compound & space group & theory & field gradient Vzz (In) [×10²¹ V/m²] & field gradient's asymmetry (In) & quadrupole coupling size (In) [MHz] & highest NQR line (In) [MHz] & field gradient Vzz (Sn) [×10²¹ V/m²] & field gradient's asymmetry (Sn) \\
\hline
Zr6InSn & P-6m2 & r2SCAN & 0.85 & 0.00 & 15.9 & 2.65 & 0.67 & 0.00 \\